First-principles data

| crystal | symmetry | system | functional | density of electronic states g(E) within roughly 0.4 eV on either side of the Fermi level [states/eV per atom] |
|---|---|---|---|---|
| Ti2VMo2 | #166 | tantalum incorporated on the titanium sublattice, 1 out of 14 | PBEsol | 1.207 |
| MgScPt4Si2 | Amm2 | neutral Si vacancy (6-fold site), 24-atom cell | r2SCAN+D3(BJ)-ATM | 0.366 |
| Ca3TaNb3N8 | #166 | - | r2SCAN | 0.243 |
| RuCd6 | #225 | - | WC | 0.430 |
| V4AlB5 | #38 | - | SCAN | 0.427 |
| NiSe | P-3m1 | - | HSE12s | 0.610 |
| TaWN | #129 | antimony incorporated on the tantalum sublattice, 1 out of 8 | HSE06 | 0.198 |
| NbWIrO9 | P3 | neutral O interstitial, 36-atom cell | LDA | 0.324 |
| Sc5Sb3S | P-31m | N substituting for S, 1 in 6 | HSE06 | 0.538 |
| YPt4GaAl2 | #166 | - | PBEsol | 0.245 |
| SrCaIr2Si2 | #99 | neutral vacant calcium site, supercell size: 24 atoms | r2SCAN | 0.454 |
| TiAl2 | I41/amd | - | HISS | 0.309 |
| Ca2Cu3ZnGa4 | #115 | neutral calcium antisite on the gallium site (site 2 of 3), supercell size: 30 atoms | PBEsol | 0.423 |
| Ba3YHf2O9 | #164 | neutral vacant hafnium site, supercell size: 30 atoms | MVS | 0.986 |
| Sc5Si3 | P63/mcm | - | rMS-RPBEl | 0.614 |
| MoVS3Se | - | sheet | HSE06 | 0.316 |
| TaNb7 | I4/mmm | neutral Nb-on-Ta antisite, 32-atom cell | HISS | 1.167 |
| NbAsSe5 | - | sheet | TM | 0.345 |
| trigonal barium silicide | #164 | - | r2SCAN | 0.300 |
| Zr2Ni2GeSb | Fdd2 | Ta substituting for Zr, 1 in 8 | r2SCAN | 0.446 |
| La2AuGe | P4/mmm | neutral La-on-Au antisite, 32-atom cell | optPBE-vdW | 0.935 |
| ZrTeS2 | #6 | - | rMS-RPBEl | 0.146 |
| NbTe3 | #11 | - | HSE06+D3(BJ) | 0.316 |
| ScHfN2 | #194 | neutral scandium antisite on the hafnium site, supercell size: 32 atoms | r2SCAN | 0.255 |